Calculated properties

HSE06 run on Sr3Sc4O9 [R3] (remark: doubtful: it includes the strain energy of another functional's geometry) finished: ΔHf = -3.40 eV/atom
PBEsol run on RuCo2NiAl4 [P4/mmm] finished: ΔHf = -0.63 eV/atom
r2SCAN run on FePb₂C₆As₆ [#162] (remark: doubtful: it includes the strain energy of another functional's geometry) finished: ΔHf = 1.18 eV/atom
PBEsol run on CaZnV2O7 [C2] finished: ΔHf = -2.43 eV/atom
PET-OMat-S (machine-learned potential) run on ordered ZnSiAs₁.₅P₀.₅ [#5] finished: ΔHf = -0.22 eV/atom
PET-MAD-S 1.6 (machine-learned potential) run on WMo2Pt [Amm2] finished: ΔHf = -0.02 eV/atom
PBEsol run on Ti₄CrFe₃ [#123] finished: ΔHf = -0.34 eV/atom
LAK run on ScRhAuSn [#119] (remark: doubtful: it includes the strain energy of another functional's geometry) finished: ΔHf = -0.53 eV/atom